Simulation summary

Q: What does r2SCAN give for tetragonal Zn4Rh3Mn in P4/mmm, no. 123?
A: The states at the Fermi level is 0.35 per eV per atom.

Task: estimate the r2SCAN result for CaLaY in P4/nmm.
Answer: nearest neighbours (La–Y) 3.66 Å and nearest neighbours (Ca–Ca) 3.73 Å

Task: estimate the r2SCAN result for SrLa2In6 in P6/mmm.
Answer: reflectance (450 nm) 46 %, reflectance (550 nm) 55 %, reflectance (633 nm) 60 % and reflectance (650 nm) 62 %

Task: estimate the r2SCAN+U result for cubic CrYBa2O6 in Fm-3m, no. 225.
Answer: electrons per atom (filled shells, O 2p) 5.0 and band centre from the valence band top (filled shells, O 2p) -2.23 eV

Task: estimate the r2SCAN+rVV10 result for orthorhombic VNiK2S4 in Fddd, no. 70.
Answer: electron effective mass 9.10 electron masses

Task: estimate the r2SCAN+rVV10 result for CaAl2(CO3)2(OH)4·4H2O in P-1.
Answer: elastic constant (C44) 15.0 GPa, elastic constant (C55) 37.0 GPa, elastic constant (C66) 10.9 GPa, elastic constant (C14) -1.6 GPa, elastic constant (C15) -4.3 GPa and elastic constant (C16) -1.0 GPa

Q: What does r2SCAN give for tetragonal Sn4AuRh3Sr2 in P-4m2, no. 115?
A: The density is 8.37 g/cm³.

Q: What does r2SCAN give for monoclinic SnPt2Ba2 in C2/c, no. 15?
A: The states at the Fermi level per eV per atom of its element (Ba 5d) is 0.53, the states at the Fermi level per eV per atom of its element (Pt 5d) is 0.40, the states at the Fermi level per eV per atom of its element (Sn 5s) is 0.042 and the states at the Fermi level per eV per atom of its element (Sn 5p) is 0.82.